First-principles data

When KVBr6 (C2/m, #12) is calculated with hybrid DFT (HSE06), the theoretical band gap is 1.39 eV.